Simulation summary

| Formula | Symmetry | Theory | Shear modulus [GPa] | Young's modulus [GPa] | experimental value |
|---|---|---|---|---|---|
| Ag2CdSiS4 | I-42m | r2SCAN+rVV10 | 15 | 43 | - |
| LaCd2 | P6/mmm, hexagonal | r2SCAN | 25 | 63 | - |
| Sr2YO3 | Immm, orthorhombic | r2SCAN | 52 | 130 | - |
| ordered Ni3Ga0.5Al0.5 | P4/mmm, tetragonal | r2SCAN | 96 | 249 | - |
| ZrCoPdIn | F-43m | r2SCAN | 61 | 161 | - |
| ReMn3Al2Ge2 | P-4m2, tetragonal | r2SCAN | 66 | 170 | - |
| InPaO4 | P2/c, monoclinic | r2SCAN | 69 | 176 | - |
| Ni2Si | P-62m, hexagonal | r2SCAN | 79 | 212 | Ni2Si (Pnma): Young's modulus 160.88 GPa |